a bilayer of MoSSe (Se-Mo-S from the bottom) on WSe2 sliding from AbA BcB to AbA CaC stacking (sites labeled bottom to top, uppercase for anions and lowercase for cations, strained to the same lattice parameter) was studied in r2SCAN+rVV10 (remark: not checked against measurements), where its interlayer binding energy (in AbA BcB stacking) equals 21.22 meV/Å², its sliding barrier (out of AbA BcB stacking) equals 14.13 meV per unit cell, its sliding barrier per area (out of AbA BcB stacking) equals 1.527 meV/Å², its barrier to in-plane interlayer translation out of AbA CaC stacking equals 13.48 meV per unit cell and its peak interlayer shear stress (out of AbA BcB stacking) equals 405 MPa. Within optB86b-vdW on r2SCAN geometries, molybdenum diffusion by exchange with a vacancy in TiN (#225) (substitutional on the Ti site, paired with a Ti vacancy, chemical potentials limited by the elemental phases or spontaneous vacancy formation, competing compounds neglected) (remark: the same calculation in r2SCAN missed its lab check; diffusion in real samples may be far faster) is found to have a diffusion activation energy at the equilibrium vacancy concentration under Ti-rich conditions of 6.65 eV and a diffusion activation energy at the equilibrium vacancy concentration under N-rich conditions of 4.13 eV. a pair of neutral Ar and Cd atoms in vacuum (unrestricted formalism, lowest electronic state obtained) was studied in scalar-relativistic r2SCAN, where its difference between the numbers of majority- and minority-spin electrons at 0.8 Å equals 0.00, its difference between the numbers of majority- and minority-spin electrons at 0.9 Å equals 0.00, its difference between the numbers of majority- and minority-spin electrons at 1 Å equals 0.00, its difference between the numbers of majority- and minority-spin electrons at 1.1 Å equals 0.00, its difference between the numbers of majority- and minority-spin electrons at 1.2 Å equals 0.00 and its difference between the numbers of majority- and minority-spin electrons at 1.3 Å equals 0.00. Si at the Rh/SiO₂ coincidence phase boundary, (111) plane of Rh against the O-terminated (0001) plane of α-quartz SiO₂ (substitutional on Rh (0.9 Å from the interface plane, one solute per 0.81 nm²), 13:4 commensurate cells, misorientation 13.9°, SiO₂ strains -1.5% and -1.5%) was studied in r²SCAN (remark: not checked against measurements; an idealized interface, with no sites tried inside the SiO2; a lower, rearranged form isn't counted), where its impurity segregation energy with respect to the substitutional position in bulk Rh (negative = attractive) equals -1.19 eV.